When rock-salt AgF (Fm3̄m) (r2SCAN structure) is calculated with r2SCAN + SOC + Boltzmann transport with a constant mean free path (remark: the same calculation in r2SCAN missed its lab check; its Fermi surface is small, so slight doping could change this greatly; it has a gap, or nearly one, in some functional, so may be no metal; the lattice has imaginary phonons at 295 K in one or more functionals), the ordinary weak-field Hall coefficient at 295 K (negative if electron-like) is -70.2 ×10⁻¹⁰ m³/C.

We ran rev-vdW-DF2 on the surface reaction CH₃C(O)N_ads → CH₃CO_ads + N_ads on single-crystal Ni(111) and found that its C-N distance in the transition state (breaking bond) is 1.98 Å, its magnitude of the transition state's imaginary frequency (rigid slab) is 281 cm-1, its net Bader charge on the adsorbate in the transition state is -0.91 e and its zero-point correction to the forward barrier is -0.06 eV.

When P42/nmc tetragonal Hf₀.₂₅Zr₀.₇₅O₂ containing 6.25% germanium on the metal sites (stress-free, one quasi-random Zr23Hf7Ge2O64 cell) is calculated with r2SCAN+rVV10 (remark: the cell is held, and may deform if free), the mean Born effective charge of Ge is 3.91 e, the mean Born effective charge of Zr is 5.40 e, the mean Born effective charge of Hf is 5.34 e and the mean Born effective charge of O is -2.65 e.

We ran PBEsol on HSE06 geometries on Si-site Ir (Ir_Si) in α-quartz SiO₂ (charge -3, spin 1, about C1 symmetry, nucleus: Si with 3 O at 1.66 to 1.68 Å and 1 Ir at 2.23 Å, 2.23 Å from the atom with the most spin) (remark: the ground state is unsure) and found that its net spin on the atom (in its Voronoi cell) is -0.001 electrons.

We ran rev-vdW-DF2 on cyclo[C(C(C)(CH₂))CHCHC(CH₂)CHCH](ads) on Ru(0001) and found that its net Bader charge on the adsorbate is -1.06 e, its work function change on adsorption (one adsorbate per 1.59 nm²) is -0.73 eV and its highest harmonic wavenumber of the adsorbate is 3085 cm-1.

When the reaction Ga (second layer) + Si (top layer) → Ga (top layer) + Si (second layer) (direct exchange between the top two layers; the two bonded atoms swap places directly, with no adatom or vacancy to help) on 2×1-reconstructed clean Si(001) surface at −1.5% biaxial in-plane strain (2.29 nm² cell) is calculated with r2SCAN+rVV10 (remark: not checked against measurements), the reaction energy is -0.52 eV and the reaction energy (to the product, at the best site found) is -0.67 eV.

We ran r2SCAN+rVV10 on the reaction Mo(cht)(CO)3 → Mo(cht)(CO)2* + CO (Mo(cht)(CO)3 = tricarbonyl(cycloheptatriene)molybdenum) at a full inhibitor layer of aniline (bound by aniline + OH* → C6H6N* + H2O; 4.5 per nm²), less one molecule per cell, on amorphous Al₂O₃ surface with an OH density of 7.2 nm⁻² (1.11 nm² cell) (remark: not checked against measurements; from a constrained structure, not a true saddle; one patch of a glass that a learned potential made; the slab has a lower form) and found that its transition-state energy (relative to the separated reactants) is 3.95 eV, its activation barrier (from the adsorbed state) is 4.67 eV and its shift of the transition-state energy by the inhibitor (inhibited less uninhibited surface, each at its best site) is 3.75 eV.

We ran HSE06 on r2SCAN geometries on an H atom (neighbours Ga at 1.60 Å (which has 3 O), Zn at 2.03 Å (4 O); nearest O at 2.52 and 2.71 Å) at an O vacancy holding one H (charge 0; as H on metal; the missing O was bonded to 2 Ga and 1 Zn; nearest metals Zn at 1.9 Å, Ga at 1.9 Å, Ga at 2.3 Å, Zn at 3.3 Å and Ga at 3.3 Å) in amorphous Ga-Zn-O with Ga:Zn = 1:1 (remark: not checked against measurements; a learned potential made the glass; this form is never the stable one in HSE06) and found that its isotropic ¹H hyperfine coupling is 8.9 MHz, its principal ¹H hyperfine value (smallest in size) is 7.7 MHz, its principal ¹H hyperfine value (middle in size) is 8.3 MHz and its principal ¹H hyperfine value (largest in size) is 10.7 MHz.

When an O atom (bonded to 3 In and 1 Ga at 2.07 to 2.23 Å) in amorphous In-Ga-O with In:Ga = 2:1 (defect-free, quenched sample 2) is calculated with LAK on r2SCAN geometries (remark: such values missed their lab check; a learned potential made the glass), the quadrupole coupling C_Q of ¹⁷O is -1.96 MHz.

We ran RPBE + dilute-defect thermodynamics with r2SCAN vibrations on interstitial Ti in TiSi2 (Fddd) (Ti-Si dumbbell on Si's site, lowest such form found, with a the shortest axis and c the longest) (remark: not checked against measurements) and found that its log10 of the equilibrium concentration per lattice site at 400 °C (stoichiometric crystal) is -26.6, its log10 of the equilibrium concentration per lattice site at 400 °C (0.2 at.% excess Si) is -36.6 and its log10 of the equilibrium concentration per lattice site at 400 °C (0.2 at.% excess Ti) is -17.8.

When SiF₃-H oxidation at the Si-H bond (oxidant: HO₂⁻, solvent: water) (3 further explicit waters, etchant at 1 mol/L, multistep oxidation) is calculated with ωB97M-V/C-PCM//B3LYP-D4 (remark: this method missed its lab check; probably too high, as this functional overestimates saddles with a long O-O bond), the Gibbs energy of the second transition state relative to the separated reactants (H-O forms, Si-H breaks and O-O breaks, 25 °C) is 9.4 kJ/mol.

We ran DD-RSH-CAM on Zr-site Sb (Sb_Zr) in monoclinic ZrO₂ (remark: this method missed its lab check) and found that its highest stable charge is 1 e and its lowest stable charge is -1 e.

We ran rev-vdW-DF2 on an interstitial oxygen impurity just beneath the (110) face of tantalum (1.6 O atoms/nm², most stable site 2.15 to 4.3 Å deep) and found that its vibrational frequency of O in the fixed host (lowest of three modes) is 342 cm⁻¹, its vibrational frequency of O in the fixed host (middle of three modes) is 357 cm⁻¹ and its vibrational frequency of O in the fixed host (highest of three modes) is 679 cm⁻¹.

When gaseous ZnCp2⁻ (doublet, rearranged, anion of: bis(cyclopentadienyl)zinc) is calculated with ωB97X-D3(BJ), the zero-point energy is 4.471 eV.

When Ga-doped wurtzite Al₀.₇₅Sc₀.₂₅N with Ga on 16.7% of cation sites ((0001) film at +2% biaxial strain, one quasi-random Al28Sc12Ga8N48 cell) is calculated with LDA (remark: the same calculation in r2SCAN+rVV10 missed its lab check), the optical permittivity perpendicular to c is 5.39 and the optical permittivity along c is 5.65.

We ran r2SCAN-D4//ωB97X-D3(BJ) on the reactant complex of the gas-phase silylation GaF3 + SiH2Cl2 → Ga(SiHCl2)F2 + HF (singlet) (remark: not checked against measurements) and found that its enthalpy at 298 K relative to the separated reactants is -59.5 kJ/mol.

When Si on Ga's site in alpha-Ga2O3 (R-3c) (charge +1, no free-carrier scattering, averaged over directions) is calculated with r2SCAN + T-matrix and Boltzmann transport (remark: this method missed its lab check on dopants that give free carriers; the defect's scattering is probably a little low), the threshold defect concentration (lowering the lattice thermal conductivity at 300 K by 10%) is 1.8e+20 cm⁻³.

We ran HSE06 on an O–vacancy defect pair (O_C–v_C) in 4H-SiC (in its lowest form at each charge) (remark: not checked against measurements) and found that its lowest principal value of the elastic dipole (positive if it expands the crystal) (charge +2, Fermi level at the valence band top) is -16.1 eV, its middle principal value of the elastic dipole (positive if it expands the crystal) (charge +2, Fermi level at the valence band top) is -7.2 eV and its highest principal value of the elastic dipole (positive if it expands the crystal) (charge +2, Fermi level at the valence band top) is 15.4 eV.

We ran ωB97M-V//ωB97X-D3(BJ) on the gas-phase dissociative ionization e⁻ + GeMe3(NEt2) → GeMe2(NEt2) + CH3⁺ + 2 e⁻ (remark: not checked against measurements) and found that its thermochemical threshold energy at 0 K is 13.02 eV.

When Ru4 cluster adsorbed on the bare WC(0001) surface with W termination (lowest form found, unreacted with the surface) is calculated with PBEsol (remark: the same calculation in r2SCAN+rVV10 missed its lab check; a larger cell may hold a lower, longer shape), the binding energy per atom against isolated adatoms (positive if bound) is 0.24 eV, the energy to detach one atom as an isolated adatom is 0.30 eV, the energy per atom relative to the bulk metal is 0.50 eV, the binding energy per atom against free atoms (positive if bound) is 7.26 eV and the energy to split into adsorbed clusters of 2 and 2 atoms is 0.54 eV.

When the gas-phase dissociative ionization e⁻ + GaMe(OH) → GaMe⁺ + OH + 2 e⁻ is calculated with PBE0-D3(BJ)//ωB97X-D3(BJ) (remark: not checked against measurements), the thermochemical threshold energy at 0 K is 10.61 eV.

When O-site F in amorphous In-Zn mixed oxide ([In]:[Zn] = 1:5) (at an O site originally bonded to Zn at 1.96 Å, Zn at 1.98 Å, Zn at 2.00 Å, In at 2.23 Å, Fermi level at the conduction band minimum, against ½F2 and ½O2) is calculated with DD-PBE0 (remark: a learned potential made the glass; not checked against measurements; one site in one model), the formation energy (charge +1) is -0.65 eV and the formation energy (charge -1) is 0.95 eV.

We ran LC-ωPBE-D3(BJ)/SMD//B3LYP-D4 on the aqueous cleavage of the Si-O bond of Si(CH3)-O at a corner of the cage Si4O6, whose other corners bear H (a cluster model of a low-k organosilicate) by HF (3 further explicit waters, etchant at 1 mol/L, associative path) (remark: this method missed its lab check) and found that its Gibbs energy of the reactant complex relative to the separated reactants (25 °C) is 34.0 kJ/mol, its Gibbs energy of the first transition state relative to the separated reactants (Si-F forms and H transfer, 25 °C) is 61.0 kJ/mol, its Gibbs energy of the intermediate relative to the separated reactants (adduct, 25 °C) is 57.8 kJ/mol and its Gibbs energy of the product complex relative to the separated reactants (25 °C) is -42.5 kJ/mol.

We ran a mean-field microkinetic model on optB88-vdW//rev-vdW-DF2 (worse than guessing on published processes) on thermal ALD of NiAl on Al/Ni-terminated NiAl(110) from Ni(acac)2, then AlH(CH3)2 (doses: 10 Pa for 2 s then 100 Pa for 10 s, with 5 s purges, acac: acetylacetonate) (remark: this model missed its lab check; the model has no sink for the precursor's carbon, so any that stays limits growth; saturation is unsure, as dense layers rebuild the surface; the cycles deposit an excess of the co-reactant's metal, off the film's composition, with solid C favoured; the co-reactant alone keeps depositing its own metal) and found that its net Al growth per cycle (400 °C) is 500 atoms/nm² and its net Ni growth per cycle (400 °C) is 0.45 atoms/nm².

We ran scalar-relativistic MP2 on an isolated neutral O–Ru atom pair (lowest electronic state found, spin-unrestricted) (remark: unlike r2SCAN's) and found that its net number of unpaired spins (0.6 Å apart) is 0.00, its net number of unpaired spins (1.3 Å apart) is 0.00, its net number of unpaired spins (1.4 Å apart) is 0.00 and its net number of unpaired spins (1.5 Å apart) is 0.00.

We ran PBEsol on r2SCAN geometries on Ag on N's site in Ti2N (P42/mnm) (remark: not checked against measurements) and found that its solution energy (against bulk Ag and N2) is 9.21 eV.

When Zn-site Fe (Fe_Zn) in ZnO (charge +1, 5 unpaired electrons, no free-carrier scattering, 1e20 defects/cm³, averaged over directions) is calculated with r2SCAN + T-matrix and Boltzmann transport (remark: this method missed its lab check on dopants that give free carriers; the defect's scattering is probably a little low; leaves out scattering by the defect's spin or reorientation), the lattice thermal conductivity at 200 K is 73.7 W/(m K), the lattice thermal conductivity at 400 K is 31.3 W/(m K) and the lattice thermal conductivity at 600 K is 19.0 W/(m K).

When Sn(NMe2)4 adsorbed on hydroxylated bixbyite Y2O3(111), with 3.1 bridging OH per nm² (coverage 0.52 per nm², intact) is calculated with rev-vdW-DF2//r2SCAN+rVV10 (remark: not checked against measurements), the adsorption energy (negative if bound) is -1.79 eV.

When the band of the bend of NH bonded to Al and Si (mixed with the Al-N stretch of NH bonded to Al and Si; symmetric Si-C stretch of CH3 bonded to Si; the lower in wavenumber of 2 such; one mode per cell) at the reacting site after the step N-H* + SiMe3(NMe2) → N-SiMe3* + HNMe2 on AlN(101̄0) surface with each top-layer Al capped by one NH₂ and each top-layer N by one H (0.9 nm² cell) is calculated with r2SCAN+rVV10 (remark: not checked against measurements; the product may have lower forms; less sure, as it couples to atoms that were held), the infrared intensity (per cell, field normal to the surface) is 3.6 km/mol.

We ran RPBE on Ge diffusion along the Σ7(321)[1̄11] STGB in fcc Al (remark: the same calculation in r2SCAN missed its lab check) and found that its segregation energy from its most stable site in bulk Al (negative if bound) is -0.26 eV.

We ran ωB97M-V/SMD//B3LYP-D4 on the aqueous cleavage of the Ga-As bond of Ga(OH)2(H2O)-AsH2 (a cluster model of GaAs) by H3PO4 (1 further explicit water, etchant at 1 mol/L, a path on which the metal first binds the new group) (remark: this method missed its lab check; a structure keeps a stray imaginary mode; includes the metal's uptake of water; the metal may hold too few waters) and found that its electronic energy of the reactant complex relative to the separated reactants is -90.4 kJ/mol.

We ran binary-encounter-Bethe (BEB) theory on Hartree-Fock orbitals with an ωB97M-V threshold on gaseous AlH2(SiMe3) (name: dihydrido(trimethylsilyl)aluminium) (remark: not checked against measurements) and found that its electron-impact ionization rate coefficient (Maxwellian electrons, kT = 2 eV) is 5.5e-16 m³/s, its electron-impact ionization rate coefficient (Maxwellian electrons, kT = 3 eV) is 4.1e-15 m³/s, its electron-impact ionization rate coefficient (Maxwellian electrons, kT = 5 eV) is 2.5e-14 m³/s and its electron-impact ionization rate coefficient (Maxwellian electrons, kT = 10 eV) is 1.2e-13 m³/s.